DFT results

- Sc2InGaAl2N6 [P1]: PBE (remark: doubtful: it includes the strain energy of another functional's geometry) energy measured from that of the C2 ordering with an unlike-pair fraction of 71% -4.336 meV/atom